Simulation summary

Q: What does PET-MAD-S 1.6 (machine-learned potential) give for CuGa2AsTe2 (I-4m2)?
A: The bulk modulus B is 54 GPa.

Q: What does PET-MAD-S 1.6 (machine-learned potential) give for K<sub>2</sub>Mg<sub>2</sub>PBi (P4mm, tetragonal)?
A: The bulk modulus B is 26 GPa.

Task: estimate the GGA-PBEsol result for LiBa<sub>2</sub>NbO<sub>6</sub> (Fm-3m, cubic).
Answer: bulk modulus B 86 GPa

Q: What does r²SCAN give for barium aluminum niobate (Fm-3m, cubic)?
A: The bulk modulus B is 176 GPa.

Q: What does GGA-PBEsol give for barium hexafluoronickelate(IV) (R-3, rhombohedral)?
A: The bulk modulus B is 31 GPa.

Task: estimate the GGA-PBEsol result for Hf5ZrC2 (C2/m).
Answer: bulk modulus B 138 GPa

Task: estimate the GGA-PBEsol result for W<sub>2</sub>TaMo<sub>3</sub> (P2/m, monoclinic).
Answer: bulk modulus B 282 GPa

Task: estimate the PET-OMat-S (machine-learned potential) result for CsHS3 (P21).
Answer: bulk modulus B 6 GPa

Q: What does MACE-MPA-0 (machine-learned potential) give for YScAlN3 (C2/m)?
A: The bulk modulus B is 177 GPa.

Q: What does GGA-PBEsol give for ordered Fe<sub>2</sub>Ga<sub>2</sub>Si<sub>0.5</sub>Ge<sub>0.5</sub> (C2/m, monoclinic) (remark: not the ground state)?
A: The bulk modulus B is 121 GPa.

Task: estimate the PET-OMat-S (machine-learned potential) result for CuSiP2 (P-4m2).
Answer: bulk modulus B 92 GPa

Q: What does PET-MAD-S 1.6 (machine-learned potential) give for Cu<sub>6</sub>SnMoSe<sub>4</sub>S<sub>4</sub> (Imm2, orthorhombic)?
A: The bulk modulus B is 53 GPa.

Q: What does GGA-PBEsol give for MnFe2Ni (R-3m) (remark: doubtful)?
A: The bulk modulus B is 221 GPa.

Task: estimate the GGA-PBEsol result for Ti<sub>2</sub>TaVC<sub>4</sub> (R-3m, rhombohedral).
Answer: bulk modulus B 298 GPa

Task: estimate the GGA-PBEsol result for Co<sub>3</sub>PtSi<sub>8</sub> (Pm-3m, cubic).
Answer: bulk modulus B 180 GPa

Q: What does r²SCAN give for CaPb<sub>3</sub>F<sub>8</sub> (Pm-3m, cubic)?
A: The bulk modulus B is 80 GPa.

Task: estimate the MACE-MPA-0 (machine-learned potential) result for CdIn4P4Se (R3m).
Answer: bulk modulus B 61 GPa

Q: What does SOGGA give for Zr2AgAuZn2 (P-6m2)?
A: The bulk modulus B is 130 GPa.

Q: What does MACE-MPA-0 (machine-learned potential) give for Ba<sub>2</sub>GaO<sub>3</sub>Cl (P4/nmm, tetragonal)?
A: The bulk modulus B is 63 GPa.

Task: estimate the GGA-PBEsol result for YPt<sub>2</sub>Al (R-3m, rhombohedral).
Answer: bulk modulus B 118 GPa

Task: estimate the PET-OMat-S (machine-learned potential) result for Zn<sub>3</sub>Al<sub>2</sub>O<sub>6</sub> (R3m, rhombohedral).
Answer: bulk modulus B 162 GPa

Task: estimate the GGA-PBEsol result for TiPtCu (P-6m2).
Answer: bulk modulus B 197 GPa

Q: What does HSE give for InAl3AsSb3 (R3m)?
A: The bulk modulus B is 56 GPa.

Task: estimate the PET-OMat-S (machine-learned potential) result for B4N3P (Pm).
Answer: bulk modulus B 272 GPa

Q: What does GGA-PBEsol give for MgAg2GeS4 (P-42m)?
A: The bulk modulus B is 65 GPa.

Task: estimate the PET-OMat-S (machine-learned potential) result for Ba<sub>2</sub>Au (Amm2, orthorhombic).
Answer: bulk modulus B 18 GPa

Task: estimate the GGA-PBEsol result for Au<sub>3</sub>Cu<sub>2</sub>In (P-6m2, hexagonal).
Answer: bulk modulus B 138 GPa

Q: What does MACE-MPA-0 (machine-learned potential) give for W<sub>4</sub>Rh (R-3m, rhombohedral)?
A: The bulk modulus B is 261 GPa.

Q: What does PET-OMat-S (machine-learned potential) give for ordered Rb<sub>0.5</sub>K<sub>0.5</sub>Sr<sub>0.25</sub>Ca<sub>0.75</sub>Sb (Fmm2, orthorhombic)?
A: The bulk modulus B is 17 GPa.

Task: estimate the PET-OMat-S (machine-learned potential) result for aluminium niobate (I-4m2, tetragonal).
Answer: bulk modulus B 170 GPa

Task: estimate the PET-MAD-S 1.6 (machine-learned potential) result for KTlO<sub>2</sub> (P-3m1, trigonal).
Answer: bulk modulus B 80 GPa

Task: estimate the rVV10 result for ordered Hf<sub>0.75</sub>Ti<sub>0.25</sub>NBr (Pm, monoclinic).
Answer: bulk modulus B 57 GPa